intermetallic Co5Ni2(001) surface (space group No. 12), 5.4 Å film
functional: r2SCAN
nearest-neighbor distance averaged over all atoms: 2.350 Å
film thickness (nucleus to nucleus): 4.351 Å
minimum atomic pair distance r_min: 2.304 Å

zirconium niobium nickel phosphide (ZrNbNiP) (space group No. 11), (010) slab, 3.6 Å film
functional: r2SCAN
electronic DOS in a window of about ±0.2 eV centered on the Fermi energy: 0.728 states/eV per atom